The (110) surface of La2I5 (P21/m) (7.7 Å film) was studied in r2SCAN, where its surface energy γ equals 0.17 J/m2.